{"compound": "chd adsorbed on Ir(111) precovered with 1.9 hfac per nm²", "system": "1.61 nm² cell, chd: 1,3-cyclohexadiene, hfac: hexafluoroacetylacetonate", "method": "rev-vdW-DF2", "net Bader charge on the adsorbate [e]": 0.10, "work function change on adsorption [eV]": -0.49, "highest harmonic wavenumber of the adsorbate [cm-1]": 3055}
{"compound": "CH3CH(CH2)CH3 adsorbed on Al/Cu-terminated θ-CuAl2(101)", "method": "rev-vdW-DF2", "net Bader charge on the adsorbate [e]": -0.68, "work function change on adsorption (one adsorbate per 1.41 nm²) [eV]": -0.14, "highest harmonic wavenumber of the adsorbate [cm-1]": 3000}
{"compound": "N2O adsorbed on Mo(110) precovered with 1.1 PhMe per nm²", "system": "cell cross-section 1.75 nm^2", "method": "rev-vdW-DF2", "remark": "an adsorbed state may be short-lived; it may split as it lands", "net Bader charge on the adsorbate [e]": -1.48, "work function change on adsorption [eV]": 0.18, "highest harmonic wavenumber of the adsorbate [cm-1]": 1297}
{"compound": "trifluoroacetylacetone (enol) adsorbed on bare C54-TiSi2(001)", "system": "coverage 0.64 per nm², intact", "method": "r2SCAN+rVV10", "remark": "the thin slab distorts; the surface is metastable, as it has a lower form", "net Bader charge on the adsorbate [e]": -1.40, "work function change on adsorption [eV]": -0.30}